Relaxed structures from a DFT study of these cases:
- an N vacancy with added F near the interface of Si3N4 on the polar faces of GaN
- an N vacancy near the interface of Si3N4 on the polar faces of GaN

They can include metastable forms and reference structures, such as a clean host or a free molecule. Learned potentials proposed many of the starting structures, and made any amorphous part.

A periodic cell (FGa75H21N145Si50), relaxed in HSE06:
292
Lattice="11.4786 0 0 -0.4415 11.4701 0 -0.2932 -0.2245 23.9293" pbc="T T T"
H 7.32 10.307 0.026
N 10.162 1.207 0.402
N 0.072 6.603 0.534
N 0.789 3.475 0.677
N 9.221 4.421 0.684
N 1.762 0.45 0.8
N 7.039 1.978 0.828
N 6.226 5.024 0.791
N 2.212 8.848 0.829
N 10.592 9.64 0.78
N 4.344 11.072 0.806
N 3.108 5.763 0.857
N 8.363 7.385 0.937
N 5.304 8.075 0.914
N 4.029 2.716 0.95
N 7.451 10.404 1.018
Ga 8.795 2.499 1.238
Ga 0.43 1.653 1.304
Ga 1.826 7.013 1.344
Ga 10.197 7.838 1.349
Ga 9.266 10.963 1.316
Ga 2.612 4.049 1.367
Ga 11.027 4.825 1.358
Ga 4.799 6.257 1.424
Ga 0.899 10.196 1.366
Ga 6.572 0.278 1.46
Ga 3.439 0.902 1.471
Ga 5.836 3.231 1.522
Ga 7.93 5.598 1.493
Ga 3.956 9.324 1.514
Ga 7.037 8.618 1.57
N 0.39 1.725 3.299
N 8.84 2.502 3.267
N 2.599 3.985 3.346
N 11.02 4.811 3.293
N 1.731 7.083 3.334
N 10.152 7.844 3.311
N 0.856 10.127 3.342
N 9.255 10.931 3.296
N 6.57 0.198 3.412
N 3.512 0.944 3.414
N 5.723 3.275 3.441
N 7.929 5.558 3.404
N 4.853 6.31 3.392
N 3.944 9.359 3.426
N 7.038 8.61 3.474
Ga 1.715 0.449 3.981
Ga 10.133 1.231 3.982
Ga 7.068 1.988 3.988
Ga 3.935 2.74 4.014
Ga 0.845 3.492 3.969
Ga 9.264 4.262 3.974
Ga 3.054 5.786 3.955
Ga -0.011 6.582 3.993
Ga 8.398 7.344 4.029
Ga 2.152 8.854 4.014
Ga 10.573 9.645 3.968
Ga 7.491 10.424 4.013
Ga 6.154 5.051 4.053
Ga 5.262 8.077 4.066
Ga 4.38 11.154 4.065
N 10.12 1.218 5.949
N 7.039 1.979 5.95
N 0.836 3.501 5.932
N 9.246 4.269 5.928
N 3.045 5.794 5.929
N -0.041 6.572 5.945
N 10.556 9.643 5.929
N 1.712 0.453 5.954
N 3.927 2.742 5.969
N 6.145 5.037 5.984
N 8.371 7.344 5.966
N 5.25 8.091 5.998
N 2.151 8.868 5.963
N 7.479 10.409 5.964
N 4.369 11.155 6.005
Ga 6.585 0.202 6.609
Ga 3.47 0.965 6.616
Ga 0.404 1.727 6.617
Ga 8.795 2.488 6.589
Ga 5.697 3.241 6.591
Ga 2.599 4.018 6.592
Ga 11.01 4.78 6.582
Ga 7.918 5.551 6.57
Ga 4.8 6.296 6.602
Ga 1.735 7.075 6.581
Ga 10.134 7.873 6.596
Ga 7.027 8.621 6.583
Ga 3.914 9.366 6.611
Ga 0.833 10.147 6.615
Ga 9.242 10.906 6.608
N 8.773 2.492 8.541
N 5.679 3.232 8.543
N 11.007 4.784 8.535
N 7.895 5.561 8.505
N 4.796 6.283 8.548
N 1.728 7.081 8.527
N 10.123 7.9 8.547
N 7.006 8.623 8.525
N 6.56 0.189 8.567
N 3.459 0.963 8.572
N 0.401 1.724 8.59
N 2.588 4.013 8.552
N 3.902 9.352 8.55
N 0.828 10.144 8.586
N 9.226 10.904 8.57
Ga 9.22 4.295 9.128
Ga -0.043 6.595 9.135
Ga 8.346 7.351 9.12
Ga 5.241 8.076 9.142
Ga 10.099 1.222 9.194
Ga 7.003 1.974 9.19
Ga 3.908 2.747 9.214
Ga 0.845 3.509 9.237
Ga 6.138 5.012 9.156
Ga 3.021 5.794 9.199
Ga 2.142 8.853 9.217
Ga 7.453 10.392 9.194
Ga 4.328 11.136 9.177
Ga 1.719 0.438 9.275
Ga 10.557 9.674 9.282
N 8.34 7.375 11.034
N 10.063 1.237 11.136
N 9.2 4.334 11.051
N 6.14 4.977 11.108
N 3.001 5.796 11.146
N -0.064 6.63 11.055
N 5.239 8.037 11.079
N 4.277 11.084 11.113
N 6.99 1.955 11.159
N 3.896 2.753 11.171
N 0.828 3.523 11.233
N 2.14 8.828 11.174
N 7.424 10.389 11.164
N 1.718 0.422 11.255
N 10.551 9.738 11.315
Ga 6.471 0.152 11.726
Ga 8.771 2.559 11.696
Ga 10.959 4.862 11.651
Ga 7.87 5.618 11.709
Ga 4.794 6.239 11.709
Ga 10.085 7.892 11.73
Ga 6.989 8.579 11.705
Ga 3.924 9.272 11.747
Ga 0.354 1.705 11.842
Ga 5.665 3.212 11.781
Ga 1.669 7.048 11.815
Ga 3.489 0.957 11.857
Ga 2.601 4.046 11.925
Ga 9.122 10.995 11.865
Ga 0.925 10.101 12.004
H 3.739 1.115 13.446
H 0.218 1.503 13.386
N 8.921 2.946 13.547
N 6.077 0 13.558
N 10.778 5.195 13.581
N 8.066 5.768 13.624
N 4.995 6.077 13.607
N 9.968 7.812 13.626
N 6.952 8.264 13.593
N 1.373 7.135 13.734
N 4.031 8.665 13.739
N 2.93 4.259 13.807
N 8.991 -0.004 13.942
N 5.55 3.12 13.882
H -0.035 4.533 14.009
N 1.547 9.82 13.959
H 6.518 3.367 14.113
Si 9.135 4.568 14.072
Si 8.372 7.407 14.145
H 4.245 9.597 14.123
Si 5.463 7.591 14.192
Si -0.244 6.833 14.256
Si 4.528 4.631 14.372
H 0.433 2.646 14.45
Si 2.354 8.339 14.483
H 9.291 10.974 14.49
Si 5.565 1.325 14.59
Si 6.928 11.176 14.633
Si 8.804 1.713 14.711
N 0.529 3.391 15.142
N 7.226 1.37 15.292
Si 2.149 3.897 15.275
Si 0.877 10.597 15.256
N 1.495 0.802 15.541
N 9.185 4.321 15.737
N 10.649 10.64 15.66
N 8.428 7.851 15.849
N 4.615 0.455 15.914
N 10.076 1.834 15.892
N 3.323 2.726 15.873
N 5.646 7.638 15.902
N 6.551 10.168 15.937
N -0.417 6.786 16.002
N 4.662 4.815 16.108
Si 10.594 3.455 16.157
N 2.762 8.046 16.173
Si -0.137 0.795 16.271
Si 2.986 1.169 16.329
H 9.03 5.11 16.349
N 1.919 5.25 16.394
Si 6.991 8.573 16.433
Si 9.775 7.581 16.878
Si 4.329 7.922 16.9
N 1.255 10.024 16.896
Si 5.222 10.856 16.923
Si 4.481 3.331 17.005
H 6.349 2.03 17.092
Si 0.469 5.756 17.145
Si 3.399 5.378 17.219
Si -0.397 10.19 17.283
N 4.204 9.566 17.536
N 11.053 4.214 17.593
Si 2.471 9.168 17.621
N 5.619 2.335 17.739
H 6.78 6.066 17.822
N 10.269 8.906 17.916
N -0.19 0.303 17.989
N 2.559 1.326 17.994
N 9.377 6.435 18.07
N 4.009 6.694 18.102
N 7.013 8.742 18.146
N 6.757 0.104 18.19
N 3.441 3.987 18.226
H 1.893 0.644 18.328
H 8.646 2.188 18.638
N 0.585 6.757 18.578
Si 7.901 6.011 18.773
Si 7.285 10.336 18.861
N 9.586 2.215 19.018
Si 2.652 2.706 19.009
Si 10.022 3.894 19.005
Si 5.828 1.269 19.177
N 8.331 4.442 19.296
Si 10.246 0.668 19.351
Si 10.544 6.512 19.354
N 2.061 8.887 19.367
N 8.893 10.643 19.431
Si 10.057 9.293 19.608
Si 6.443 8.107 19.717
Si 4.233 6.264 19.819
Si 1.574 7.283 19.943
N 4.874 -0.063 19.991
N 1.284 3.018 20.041
N 10.895 4.972 20.041
N 3.825 2.309 20.18
N 5.407 4.917 20.155
N 7.476 6.865 20.234
N 6.419 2.487 20.345
N 2.523 5.86 20.276
N 9.878 7.77 20.302
N 4.838 7.906 20.276
N 6.564 9.74 20.305
Si 7.121 4.062 20.416
Si 1.085 4.66 20.602
N -0.09 9.918 20.558
Si 1.642 10.125 20.635
N 2.026 0.414 20.778
Si 4.942 3.378 20.759
Si 4.711 9.724 20.801
Si 3.706 0.763 20.9
N 10.777 0.881 21.049
H -0.488 10.723 21.059
Si 0.848 1.673 21.162
Si 8.678 7.365 21.456
H 0.097 8.175 21.514
N 0.677 7.337 21.554
N 3.082 9.913 21.702
Si 7.194 10.045 21.905
N 7.398 4.393 22.131
N 8.242 0.238 22.162
N 0.69 4.735 22.293
N 8.172 8.729 22.305
Si 9.664 1.229 22.448
N 9.55 6.043 22.368
N 5.485 10.048 22.409
H 7.433 0.772 22.489
N 4.209 0.926 22.538
N 9.902 3.003 22.466
N 4.815 3.639 22.453
Si -0.166 6.189 22.644
H 5.544 6.196 22.606
F 2.481 2.835 22.657
Si 8.95 4.422 22.832
Si 0.182 3.188 22.854
Si 5.924 4.814 22.966
Si 4.063 10.782 22.989
Si 3.935 2.433 23.202
H 1.989 8.631 23.74
H 10.226 9.402 23.691
H 5.049 7.917 23.827
H 8.013 7.308 23.856

A periodic cell (FGa75H21N145Si50, charge +1, net moment 1 μB), relaxed in HSE06:
292
Lattice="11.4786 0 0 -0.4415 11.4701 0 -0.2932 -0.2245 23.9293" pbc="T T T"
H 7.205 10.389 0.006
N 10.278 1.122 0.279
N 6.472 2.021 0.536
N 0.062 6.614 0.536
N 9.203 4.456 0.671
N 1.735 0.445 0.814
N 0.759 3.526 0.763
N 6.199 5.05 0.818
N 2.168 8.848 0.847
N 10.559 9.645 0.792
N 4.28 11.034 0.789
N 3.957 2.723 0.907
N 3.091 5.793 0.856
N 8.332 7.42 0.933
N 5.279 8.102 0.912
N 7.393 10.476 0.992
Ga 8.694 2.48 1.214
Ga 0.414 1.641 1.327
Ga 2.635 4.063 1.34
Ga 9.231 10.992 1.292
Ga 6.466 0.31 1.436
Ga 10.968 4.877 1.429
Ga 4.773 6.301 1.431
Ga 1.803 7.022 1.379
Ga 10.169 7.86 1.359
Ga 0.863 10.201 1.385
Ga 3.396 0.923 1.466
Ga 7.906 5.633 1.5
Ga 3.907 9.318 1.535
Ga 7.008 8.669 1.56
Ga 5.686 3.363 1.684
N 0.349 1.747 3.303
N 8.761 2.547 3.314
N 2.58 4.005 3.338
N 10.98 4.839 3.334
N 10.128 7.864 3.316
N 9.224 10.96 3.279
N 6.531 0.255 3.378
N 3.478 0.963 3.418
N 7.9 5.595 3.411
N 4.829 6.336 3.399
N 1.706 7.097 3.354
N 3.916 9.379 3.44
N 0.828 10.141 3.357
N 5.687 3.309 3.534
N 7.01 8.649 3.463
Ga 1.682 0.464 3.991
Ga 10.082 1.262 3.98
Ga 0.822 3.514 3.975
Ga 9.22 4.295 4.011
Ga 3.031 5.8 3.972
Ga -0.038 6.613 4.023
Ga 8.371 7.383 4.035
Ga 2.124 8.872 4.035
Ga 10.54 9.672 3.972
Ga 7.46 10.466 3.999
Ga 7.034 2.008 4.054
Ga 3.876 2.75 4.053
Ga 6.136 5.107 4.1
Ga 5.24 8.106 4.076
Ga 4.346 11.179 4.069
N 10.098 1.24 5.949
N 0.819 3.52 5.936
N 3.03 5.811 5.942
N 10.533 9.665 5.932
N 1.692 0.471 5.96
N 7.011 1.995 5.99
N 3.902 2.758 5.994
N 9.224 4.297 5.957
N 6.129 5.063 6.015
N -0.059 6.594 5.965
N 8.352 7.37 5.97
N 5.235 8.111 6.004
N 2.133 8.886 5.978
N 7.455 10.437 5.953
N 4.352 11.175 6.006
Ga 6.563 0.214 6.631
Ga 3.449 0.977 6.632
Ga 0.385 1.745 6.622
Ga 8.778 2.509 6.606
Ga 5.673 3.264 6.616
Ga 2.577 4.037 6.612
Ga 10.994 4.799 6.597
Ga 7.904 5.58 6.596
Ga 4.781 6.321 6.623
Ga 1.72 7.093 6.597
Ga 10.115 7.896 6.608
Ga 7.011 8.646 6.588
Ga 3.898 9.385 6.62
Ga 0.812 10.165 6.625
Ga 9.22 10.928 6.61
N 11.002 4.796 8.548
N 7.889 5.577 8.525
N 1.723 7.093 8.538
N 7.002 8.637 8.53
N 6.551 0.198 8.582
N 3.451 0.973 8.584
N 0.394 1.736 8.596
N 8.766 2.505 8.553
N 5.67 3.246 8.561
N 2.581 4.026 8.566
N 4.788 6.299 8.563
N 10.116 7.913 8.556
N 3.896 9.365 8.558
N 0.821 10.157 8.595
N 9.218 10.916 8.572
Ga 9.215 4.308 9.138
Ga -0.048 6.607 9.143
Ga 8.342 7.367 9.134
Ga 10.094 1.233 9.2
Ga 6.997 1.986 9.198
Ga 3.9 2.757 9.226
Ga 0.839 3.519 9.248
Ga 6.133 5.027 9.168
Ga 3.015 5.806 9.211
Ga 5.239 8.092 9.152
Ga 2.137 8.865 9.223
Ga 7.45 10.403 9.201
Ga 4.321 11.146 9.189
Ga 1.712 0.45 9.286
Ga 10.551 9.687 9.287
N 8.348 7.38 11.047
N 10.069 1.241 11.14
N 9.204 4.338 11.061
N 6.146 4.983 11.117
N -0.058 6.635 11.063
N 5.249 8.045 11.088
N 4.282 11.09 11.124
N 6.996 1.959 11.165
N 3.9 2.757 11.18
N 0.833 3.527 11.243
N 3.007 5.801 11.155
N 2.148 8.832 11.181
N 7.434 10.392 11.168
N 1.725 0.429 11.269
N 10.558 9.743 11.322
Ga 6.48 0.154 11.724
Ga 8.777 2.561 11.697
Ga 10.965 4.866 11.653
Ga 7.877 5.621 11.716
Ga 4.801 6.246 11.711
Ga 10.095 7.898 11.737
Ga 7 8.585 11.715
Ga 0.357 1.711 11.85
Ga 5.672 3.216 11.779
Ga 1.676 7.052 11.817
Ga 3.932 9.278 11.753
Ga 3.498 0.963 11.866
Ga 2.608 4.051 11.928
Ga 9.132 10.999 11.866
Ga 0.933 10.105 12.003
H 0.216 1.509 13.395
H 3.778 1.12 13.458
N 6.104 -0.013 13.558
N 8.94 2.938 13.551
N 10.797 5.185 13.588
N 8.085 5.761 13.633
N 5.016 6.075 13.608
N 9.994 7.804 13.635
N 6.979 8.263 13.605
N 1.398 7.121 13.742
N 4.057 8.656 13.749
N 2.957 4.253 13.81
N 9.019 -0.014 13.941
N 5.579 3.113 13.881
H -0.012 4.524 14.004
N 1.583 9.807 13.96
H 6.549 3.362 14.102
Si 9.154 4.558 14.075
Si 8.398 7.398 14.147
H 4.267 9.59 14.129
Si 5.49 7.584 14.194
Si -0.22 6.82 14.258
H 0.457 2.647 14.445
Si 4.558 4.624 14.364
Si 2.384 8.323 14.481
H 9.32 10.962 14.483
Si 5.597 1.316 14.578
Si 6.956 11.162 14.629
Si 8.83 1.7 14.708
N 0.561 3.378 15.152
N 7.254 1.356 15.294
Si 2.182 3.885 15.274
Si 0.917 10.59 15.251
N 1.538 0.795 15.531
N 9.208 4.309 15.742
N 10.689 10.633 15.656
N 4.656 0.445 15.913
N 10.103 1.819 15.894
N 3.369 2.723 15.872
N 5.681 7.62 15.907
N 8.463 7.833 15.857
N 6.585 10.152 15.935
N -0.387 6.761 16.009
N 4.707 4.81 16.101
Si 10.618 3.441 16.154
N 2.798 8.021 16.178
Si -0.094 0.791 16.254
Si 3.035 1.16 16.303
H 9.058 5.1 16.351
N 1.953 5.224 16.41
Si 7.026 8.557 16.43
Si 9.808 7.559 16.88
Si 4.371 7.904 16.905
N 1.297 10.024 16.899
Si 5.259 10.84 16.914
Si 4.543 3.323 16.991
H 6.399 2.011 17.081
Si 0.494 5.727 17.143
Si 3.444 5.367 17.207
Si -0.359 10.181 17.274
N 4.24 9.552 17.536
N 11.07 4.188 17.602
Si 2.509 9.143 17.595
N 5.685 2.333 17.741
H 6.796 6.048 17.844
N 10.318 8.889 17.911
N -0.15 0.301 17.981
N 2.633 1.324 17.972
N 9.402 6.413 18.08
N 4.05 6.672 18.11
N 7.053 8.72 18.148
N 6.814 0.086 18.181
N 3.512 3.982 18.224
H 2.066 0.581 18.347
H 8.706 2.161 18.49
N 0.605 6.714 18.586
Si 7.926 5.996 18.784
Si 7.328 10.311 18.857
N 9.575 2.19 19.016
Si 2.737 2.702 18.975
Si 10.027 3.872 19.005
Si 5.9 1.249 19.163
Si 10.261 0.654 19.311
N 8.344 4.426 19.315
N 2.103 8.827 19.337
Si 10.568 6.481 19.363
N 8.941 10.623 19.424
Si 10.101 9.271 19.597
Si 6.478 8.087 19.716
Si 4.267 6.233 19.823
Si 1.604 7.238 19.925
N 4.948 -0.069 19.989
N 1.336 2.989 20.016
N 10.922 4.929 20.057
N 3.823 2.308 20.217
N 5.416 4.876 20.211
N 7.504 6.847 20.248
N 2.545 5.814 20.271
N 9.911 7.754 20.3
N 4.874 7.88 20.276
N 6.606 9.72 20.306
N 6.441 2.45 20.381
Si 7.123 4.046 20.429
N 2.131 0.316 20.609
Si 1.114 4.641 20.591
N -0.036 9.878 20.555
Si 1.706 10.032 20.588
Si 0.968 1.512 20.832
Si 4.95 3.335 20.828
Si 4.76 9.7 20.792
Si 3.778 0.751 20.887
N 10.874 0.922 20.999
H -0.424 10.654 21.094
N 0.712 7.321 21.543
Si 8.71 7.366 21.456
H 0.137 8.162 21.491
N 3.111 9.851 21.678
H 7.524 0.873 21.882
Si 7.232 10.038 21.908
N 8.308 0.244 22.072
N 7.413 4.365 22.151
N 0.768 4.744 22.309
N 8.219 8.732 22.31
N 9.588 6.037 22.352
N 5.511 10.026 22.406
N 4.186 0.859 22.536
Si 9.746 1.184 22.462
F 1.16 2.109 22.468
N 10.012 3.009 22.47
N 4.824 3.541 22.518
H 5.507 6.144 22.593
Si -0.136 6.214 22.655
Si 8.967 4.44 22.835
Si 0.124 3.381 23.036
Si 5.911 4.782 22.984
Si 4.047 10.701 22.979
Si 4.715 2.14 23.483
H 10.203 9.411 23.703
H 5.013 7.943 23.825
H 1.949 8.623 23.759
H 7.991 7.348 23.852

A periodic cell (Ga75H21N146Si50), relaxed in r2SCAN:
292
Lattice="11.4786 0 0 -0.4415 11.4701 0 -0.2932 -0.2245 23.9293" pbc="T T T"
H 7.219 10.422 0.013
N 10.101 1.251 0.399
N 6.668 2.066 0.622
N 0.043 6.639 0.552
N 9.17 4.445 0.676
N 0.738 3.595 0.826
N 6.198 5.069 0.812
N 3.095 5.786 0.846
N 2.163 8.844 0.849
N 10.546 9.673 0.783
N 4.289 11.049 0.797
N 1.704 0.427 0.92
N 4.045 2.706 0.923
N 8.326 7.433 0.926
N 5.273 8.113 0.906
N 7.395 10.492 1.005
Ga 8.689 2.538 1.117
Ga 0.407 1.703 1.271
Ga 2.627 4.041 1.292
Ga 10.165 7.874 1.345
Ga 9.232 11.006 1.307
Ga 10.964 4.89 1.421
Ga 4.768 6.308 1.42
Ga 1.795 7.008 1.366
Ga 0.852 10.181 1.411
Ga 6.455 0.295 1.457
Ga 3.385 0.931 1.45
Ga 7.9 5.65 1.489
Ga 7.002 8.678 1.549
Ga 3.897 9.324 1.531
Ga 5.715 3.395 1.704
N 8.728 2.511 3.165
N 0.338 1.756 3.298
N 2.586 3.998 3.323
N 10.957 4.843 3.34
N 10.116 7.867 3.309
N 9.213 10.951 3.287
N 6.521 0.243 3.389
N 3.477 0.964 3.417
N 7.887 5.591 3.402
N 4.822 6.338 3.394
N 1.698 7.086 3.352
N 3.905 9.376 3.439
N 0.815 10.12 3.38
N 7.001 8.644 3.457
N 5.687 3.315 3.55
Ga 10.08 1.263 3.941
Ga 0.818 3.516 3.948
Ga 1.668 0.467 3.958
Ga 7.026 2.001 4.03
Ga 3.869 2.748 4.048
Ga 9.203 4.272 3.957
Ga 3.024 5.789 3.957
Ga -0.052 6.61 4.015
Ga 8.366 7.378 4.026
Ga 2.115 8.858 4.037
Ga 10.529 9.665 3.98
Ga 7.453 10.455 4.002
Ga 6.127 5.116 4.101
Ga 5.231 8.105 4.07
Ga 4.328 11.175 4.07
N 1.683 0.467 5.946
N 10.081 1.242 5.92
N 0.815 3.52 5.922
N 9.208 4.273 5.914
N 3.023 5.806 5.935
N 10.522 9.662 5.937
N 7.011 1.991 5.968
N 3.896 2.754 5.992
N 6.121 5.062 6.015
N -0.07 6.592 5.961
N 8.346 7.363 5.963
N 5.228 8.107 6.001
N 2.127 8.879 5.981
N 7.446 10.43 5.952
N 4.343 11.17 6.007
Ga 6.554 0.21 6.622
Ga 3.436 0.974 6.624
Ga 0.376 1.743 6.598
Ga 8.771 2.501 6.601
Ga 5.667 3.258 6.605
Ga 2.569 4.033 6.604
Ga 10.982 4.789 6.571
Ga 7.901 5.569 6.579
Ga 4.771 6.318 6.62
Ga 1.712 7.084 6.592
Ga 10.107 7.892 6.606
Ga 7.004 8.638 6.585
Ga 3.891 9.38 6.619
Ga 0.806 10.164 6.617
Ga 9.212 10.93 6.6
N 8.76 2.5 8.545
N 10.992 4.79 8.528
N 7.887 5.571 8.509
N 1.718 7.088 8.534
N 6.996 8.633 8.525
N 6.545 0.196 8.573
N 3.443 0.97 8.578
N 0.385 1.731 8.58
N 5.665 3.241 8.551
N 2.574 4.022 8.56
N 4.783 6.294 8.56
N 10.11 7.91 8.553
N 3.891 9.361 8.556
N 0.815 10.153 8.588
N 9.212 10.916 8.562
Ga 9.211 4.304 9.133
Ga -0.054 6.6 9.135
Ga 8.337 7.361 9.128
Ga 10.089 1.229 9.197
Ga 6.991 1.982 9.196
Ga 3.894 2.753 9.223
Ga 0.83 3.514 9.239
Ga 6.129 5.022 9.161
Ga 3.009 5.801 9.209
Ga 5.232 8.088 9.151
Ga 2.131 8.861 9.221
Ga 7.445 10.401 9.197
Ga 4.312 11.144 9.186
Ga 1.703 0.447 9.28
Ga 10.545 9.686 9.284
N 8.344 7.375 11.039
N 10.064 1.237 11.135
N 9.2 4.336 11.052
N 6.143 4.98 11.11
N -0.06 6.629 11.054
N 5.244 8.042 11.083
N 4.275 11.09 11.119
N 6.992 1.956 11.16
N 3.896 2.754 11.175
N 0.828 3.521 11.237
N 3.004 5.796 11.152
N 2.145 8.828 11.176
N 7.429 10.391 11.161
N 1.716 0.425 11.26
N 10.553 9.74 11.316
Ga 6.474 0.151 11.724
Ga 8.773 2.559 11.695
Ga 10.963 4.862 11.654
Ga 7.872 5.618 11.716
Ga 4.796 6.243 11.712
Ga 10.093 7.894 11.733
Ga 6.997 8.583 11.709
Ga 5.668 3.213 11.783
Ga 1.674 7.047 11.816
Ga 3.929 9.277 11.757
Ga 3.486 0.961 11.871
Ga 0.351 1.706 11.853
Ga 2.604 4.046 11.933
Ga 9.126 10.995 11.875
Ga 0.931 10.1 12.01
H 3.746 1.108 13.449
H 0.212 1.503 13.389
N 8.939 2.937 13.546
N 6.1 -0.02 13.555
N 10.794 5.185 13.582
N 8.082 5.762 13.63
N 5.013 6.08 13.606
N 9.998 7.805 13.628
N 6.981 8.265 13.594
N 1.402 7.114 13.736
N 4.06 8.662 13.743
N 2.959 4.249 13.807
N 9.023 -0.026 13.929
N 5.582 3.114 13.873
H -0.012 4.521 14.002
N 1.583 9.804 13.951
H 6.555 3.361 14.093
Si 9.149 4.557 14.079
Si 8.401 7.404 14.147
H 4.266 9.598 14.129
Si 5.493 7.589 14.195
Si -0.216 6.82 14.262
H 0.456 2.645 14.442
Si 4.562 4.627 14.369
Si 2.386 8.319 14.483
H 9.327 10.95 14.476
Si 5.599 1.309 14.589
Si 6.959 11.151 14.624
Si 8.834 1.696 14.704
N 0.557 3.384 15.142
Si 0.913 10.587 15.246
N 7.26 1.352 15.287
Si 2.182 3.878 15.275
N 1.534 0.793 15.519
N 10.685 10.623 15.644
N 9.204 4.306 15.745
N 4.655 0.436 15.913
N 10.104 1.817 15.884
N 3.369 2.713 15.869
N 5.684 7.622 15.904
N 8.466 7.834 15.852
N 6.587 10.148 15.932
N -0.381 6.763 16.007
N 4.715 4.802 16.102
Si 10.619 3.439 16.162
N 2.8 8.018 16.171
Si -0.1 0.782 16.26
Si 3.024 1.154 16.314
H 9.05 5.096 16.358
N 1.962 5.228 16.401
Si 7.03 8.555 16.438
Si 9.811 7.559 16.884
Si 4.369 7.898 16.906
N 1.296 10.012 16.89
Si 5.261 10.836 16.923
Si 4.539 3.313 17.003
H 6.42 2.029 17.097
Si 3.449 5.358 17.219
Si 0.509 5.728 17.151
Si -0.362 10.176 17.271
N 4.243 9.548 17.538
N 11.078 4.19 17.6
Si 2.506 9.143 17.61
N 5.694 2.337 17.75
H 6.804 6.037 17.846
N 10.317 8.886 17.909
N -0.155 0.292 17.968
N 2.631 1.321 17.975
N 9.403 6.413 18.076
N 4.06 6.669 18.108
N 7.058 8.72 18.148
N 6.821 0.083 18.181
N 3.502 3.971 18.222
H 2.099 0.573 18.395
H 8.718 2.154 18.483
N 0.616 6.719 18.588
Si 7.933 5.987 18.789
Si 7.345 10.313 18.862
N 9.589 2.184 19.007
Si 2.691 2.703 18.996
Si 10.05 3.859 19.024
Si 5.906 1.242 19.178
Si 10.29 0.658 19.334
N 8.351 4.418 19.316
N 2.112 8.827 19.347
Si 10.575 6.477 19.363
N 8.95 10.62 19.422
Si 10.111 9.272 19.607
Si 6.488 8.088 19.72
Si 4.262 6.24 19.834
N 4.957 -0.067 20.006
N 1.304 2.984 19.995
Si 1.611 7.239 19.95
N 10.919 4.937 20.065
N 3.823 2.314 20.215
N 5.419 4.883 20.209
N 2.563 5.828 20.289
N 7.512 6.849 20.252
N 9.917 7.749 20.295
N 4.884 7.884 20.278
N 6.621 9.722 20.311
N 6.446 2.449 20.391
Si 7.134 4.038 20.432
N 2.152 0.305 20.594
Si 1.11 4.596 20.633
N -0.035 9.881 20.559
Si 1.712 10.054 20.594
Si 4.947 3.342 20.818
Si 4.772 9.697 20.802
Si 3.773 0.764 20.9
N 10.866 0.893 20.995
Si 1.015 1.542 21.084
H -0.418 10.699 21.051
Si 8.726 7.368 21.461
H 0.161 8.204 21.522
N 0.718 7.35 21.567
N 3.13 9.834 21.705
Si 7.258 10.05 21.908
H 7.502 0.872 22.002
N 8.32 0.26 22.085
N 7.416 4.385 22.151
N 0.75 4.776 22.332
N 8.246 8.743 22.316
Si 9.77 1.265 22.398
N 9.582 6.05 22.371
N 5.542 10.008 22.426
N 4.3 0.861 22.539
N 9.993 3.041 22.481
N 4.853 3.555 22.521
N 1.22 2.012 22.631
H 5.507 6.177 22.596
Si -0.132 6.217 22.655
Si 8.986 4.433 22.815
Si 0.274 3.275 23.012
Si 5.922 4.814 22.97
Si 4.077 10.693 22.977
Si 4.773 2.159 23.475
H 10.199 9.429 23.69
H 7.987 7.36 23.841
H 5.004 7.959 23.816
H 1.935 8.627 23.756
